Ti2ZnGa (P4/mmm) by PET-MAD-S 1.6 (machine-learned potential) → volume 15.3 Å³/atom
tetragonal copper cadmium germanium selenide, uniaxial strain ∥ [100]: -0.8% by r2SCAN+D3(BJ)-ATM → volume 22.8 Å³/atom
monoclinic ZnTeO4 (P2/c), at 12 gigapascals by PET-OMat-S+D3(BJ) (machine-learned potential) → volume 10.6 Å³/atom
rhombohedral Nb2Mo3 (R-3m), at 4 gigapascals by PET-OMAD-S (machine-learned potential) → volume 15.8 Å³/atom
tetragonal RbK2H2F (I4/mmm) by optB88-vdW → volume 21.4 Å³/atom
Cd5ZnS4Te2 (Cm) by CAM-B3LYP → volume 27.7 Å³/atom
orthorhombic NbW2Si6 (C222) by r2SCAN+rVV10 → volume 13.7 Å³/atom
tetragonal CsSn4Bi3 (P4/mmm) by r²SCAN → volume 37.2 Å³/atom
tetragonal AuCuInGaSe4 (I-4) by optB88-vdW → volume 25.7 Å³/atom
Ge3Si (Pmma), -1.5% biaxial strain in the (010) plane by rSCAN → volume 21.7 Å³/atom
In4P3Sb (Pmm2) by PBEsol → volume 27.5 Å³/atom
BeHg2Te3 (Cmc21) by optPBE-vdW → volume 31.7 Å³/atom